Q: What does r²SCAN give for OsPTe (space group P21/c)?
A: The enthalpy of formation is -0.4 eV atom⁻¹.